Computed values

Task: estimate the GGA-PBEsol result for cubic rubidium lead bromide in No. 221.
Answer: volume 40 Å3/atom

Task: estimate the GW (G0W0 from PBE) result for Cu2O in Pn-3m.
Answer: theoretical band-gap energy 1.2 eV
Measurements on Cu2O (Pn-3m) find a band gap of 2.1 eV (298 K).

Q: What does GGA-PBEsol give for Al1 Bi1 O6 Sc2 in No. 146 (R3 ordered phase, 25% dissimilar pairs)?
A: The length of lattice vector a is 5.386 angstrom, the c is 13.70 angstrom, the mass density is 6.106 g/cc and the mean NN distance is 2.004 angstrom.

Task: estimate the AM05 result for O4 Si1 Sn1 in No. 216.
Answer: softest optical mode frequency at q = 0 (negative if unstable) -150.4 cm^-1